Simulation summary

compound; space group; functional; remark; highest-frequency Γ mode without LO–TO splitting [1/cm]
InAl₄Sb₅; I4̄m2, no. 119; r2SCAN; without LO-TO splitting; 335